1. BaAl2Sb2O7 (R32, rhombohedral): hybrid DFT (HSE06) computed bandgap energy 4.39 eV
2. CdSbSe2Cl(2 0 -1) surface (C2/m, monoclinic): r²SCAN+rVV10 (remark: perhaps lowered by a distortion) surface energy γ 0.36 J m⁻²
3. K2Zn3SiAs4 (C222, orthorhombic): Boltzmann equation in r²SCAN coherence fraction κ_C/(κ_P + κ_C) at 300 K from r2SCAN BTE calculations 14.89 %, max/min LTC anisotropy at 300 K (DFT-r2SCAN + BTE) 2.96, 300 K lattice thermal conductivity (LTC) in the lowest-κ direction from r2SCAN Boltzmann transport calculations 0.61 W/(m K), mean ratio of phonon line width to phonon frequency at 300 K (DFT-BTE, r2SCAN) 3.81 %, orientation-averaged phonon thermal conductivity at 300 K from r²SCAN Boltzmann transport calculations 1.37 W/(m K), isotropically averaged lattice contribution to the thermal conductivity for a crystallite size of 50 nm at 300 K (DFT, r2SCAN) 1.1 W/(m K)
4. Cu2In3 (P-3m1, trigonal): DFT-PBEsol cell volume per atom 18.9 A^3/atom
5. Sr3Lu4O9 (R32, rhombohedral): r²SCAN+rVV10 volumetric mass density 7.58 g cm⁻³, energy relative to the most stable decomposition products 79 meV/atom, cohesive energy (E_coh) 6.66 eV per atom
6. Sc3IrO6 (R-3): DFT (r2SCAN) phonon thermal conductivity κ_ph in the direction where it is highest, from the Boltzmann equation with r2SCAN at 300 K 11.64 W/(m K)
7. InAsS4 (P2/m): vdW-DF3-opt2 formation enthalpy -0.14 eV per atom
8. La6In2O (Fm-3m, cubic): DFT-PBEsol volumetric mass density 7.02 g cm⁻³, energy relative to the most stable decomposition products 103 meV/atom, D(E_F) 0.94 per eV per atom
9. ZnBe2Te3 (Cc, monoclinic): HSE06 with independent particles, at long wavelengths long-wavelength birefringence in the independent-particle approximation with HSE06 bands 0.014, static refractive index (HSE06, independent-particle approximation) 2.60
10. FeTa4S8 (P6_3/mmc, hexagonal): r²SCAN+rVV10, with independent particles extinction coefficient k of the film at 365 nm 1.36, film RI at 365 nm 3.28
11. rubidium metatitanate (Rb2TiO3) (Cmce, orthorhombic): TASK computed bandgap energy 5.03 eV
12. NbCu2 (P6/mmm, hexagonal): DFT (r2SCAN) cell volume per atom 13.5 A^3/atom
13. SrCu3Si2 (P6/mmm), spin-orbit: if heavy: isotropic Eliashberg theory in r²SCAN r2SCAN-based isotropic Migdal–Eliashberg critical temperature corrected for spin-orbit interaction where applicable 1.8 K
14. LiCu2Ge (Fm-3m): r²SCAN, from the optical spectrum free-carrier plasma frequency ω_p 7.70 eV
15. NaCdBi (Pnma, orthorhombic): r²SCAN+rVV10, with independent particles extinction coefficient k of the film at 193 nm 1.87, film RI at 193 nm 0.67
16. Li2EuGeSe4 (I-42m, tetragonal): Boltzmann equation in r²SCAN (remark: without scattering by spins) max/min LTC anisotropy at 300 K (DFT-r2SCAN + BTE) 1.29, 300 K lattice thermal conductivity (LTC) in the lowest-κ direction from r2SCAN Boltzmann transport calculations 1.51 W/(m K), orientation-averaged phonon thermal conductivity at 300 K from r²SCAN Boltzmann transport calculations 1.80 W/(m K)
17. Sn2MoO6 (P4_2/mnm, tetragonal): HSEsol max. atomic moment 1.06 μB, saturation magnetic polarisation J_s 0.00 T, energy of the lowest non-ferromagnetic order relative to the ferromagnetic state -12 meV per magnetic atom
18. Sm2NiPtO6 (P2_1/c, monoclinic): r²SCAN+U cell volume per atom 11.9 A^3/atom
19. MgBe2As2 (P-3m1, trigonal): hybrid DFT (HSE06) net magnetization 0.00 μ_B/atom
20. RbPbIO6 (P6_322, hexagonal): hybrid DFT (HSE06) cell volume per atom 18.0 A^3/atom
21. NaLi3Sn3O8 (R-3m, rhombohedral), temperature: 300: Boltzmann equation in PET-MAD, on a structure that the potential relaxed and DFT didn't fractional contribution of the wave-like channel to κ_ph at T = 300 K from the BTE using a machine-learning potential (MLP) 19.32 %, Γ_4ph/Γ_total of heat-carrying modes (300 K, BTE, ML potential) 11.0 %, phonon MFP at 50% of cumulative κ_L at 300 K from the Boltzmann transport equation with an MLIP 9.8 nm, BTE-calculated a-axis lattice thermal conductivity κ_L at T = 300 K using a machine learning potential (MLP) 2.82 W/(m K), lattice thermal conductivity along the b axis at 300 K from the Boltzmann transport equation with a machine-learning potential 2.82 W/(m K), phonon thermal conductivity along the c axis at 300 K from the BTE with an ML potential 2.20 W/(m K)
22. BaRh2Si9 (C2/c, monoclinic): Boltzmann equation in r²SCAN coherence fraction κ_C/(κ_P + κ_C) at 300 K from r2SCAN BTE calculations 3.42 %, max/min LTC anisotropy at 300 K (DFT-r2SCAN + BTE) 1.91, 300 K lattice thermal conductivity (LTC) in the lowest-κ direction from r2SCAN Boltzmann transport calculations 3.78 W/(m K), r2SCAN average phonon linewidth-to-frequency ratio at 300 K 0.8 %, orientation-averaged phonon thermal conductivity at 300 K from r²SCAN Boltzmann transport calculations 5.76 W/(m K)
23. Lu6WO12 (R-3): DFT (r2SCAN) cell volume per atom 12.8 A^3/atom
24. Zn2BeO3 (Cmc2_1, orthorhombic): r²SCAN+rVV10 bulk modulus K 175 GPa